crystal & symmetry & system & theory & remark & result \\
\hline
θ-aluminium oxide & C2/m & vacancy–H defect pair (V_Al–H_i), charge -1, spin 1/2, on the Al site with 4 O at a mean 1.77 Å, about Cs symmetry, nucleus: Al with 6 O at 1.87 to 1.97 Å, part of the defect, 3.56 Å from the atom with the most spin & HSE06 & - & ²⁷Al CQ 6.26 MHz; quadrupole asymmetry parameter 0.48; Voronoi spin population of the atom 0.000 electrons \\
wurtzite AlN & P63mc & Hf on Al's site next to Ti on Al's site, charge +1, spin 1/2, about Cs symmetry, nucleus: N with 2 Al at 1.88 Å, 1 Hf at 2.01 Å and 1 Ti at 2.08 Å, 2.08 Å from the atom with the most spin & HSE06 & - & ¹⁴N A-tensor eigenvalue of smallest magnitude -0.20 MHz; ¹⁴N principal hyperfine coupling constant (middle by magnitude) -4.80 MHz; principal ¹⁴N hyperfine coupling constant of largest magnitude -4.96 MHz; part of the ¹⁴N hyperfine constant a_iso due to core-electron spin polarization -0.41 MHz \\
a-Si2N2O & - & reaction Si-N + HCl → Si-Cl + H-N of one molecule with one Si-N bond, at one 1.7 Å bond picked as typical, with the attacked Si bonded to 4 N, and the leaving N to 3 Si at angles of 111° and 116° to the bond & rev-vdW-DF2 on r2SCAN+rVV10 geometries & the same calculation in r2SCAN+rVV10 missed its lab check on reaction energies; a learned potential made the glass; the molecule splits at another bond first; the attacked bond doesn't fully break & ΔEr with respect to the isolated gas molecule and the empty glass host (exothermic if < 0) 0.66 eV \\
reaction Ir(MeCp)(cod)* → Ir(cyclo[C(CH2)CHCHCHCH])(cod)* + H* on Ir(211) precovered with 7.7 O per nm² & - & 1.82 nm² cell, cod: 1,5-cyclooctadiene & harmonic transition-state theory on RPBE//rev-vdW-DF2 & an adsorbed state may be short-lived; may be too fast, as any rise to the separated fragments isn't counted & log10(k1/s⁻¹), forward step, T = 200 °C -20.3; log10(k1/s⁻¹), forward step, T = 300 °C -14.9; log10(k1/s⁻¹), forward step, T = 400 °C -11.1 \\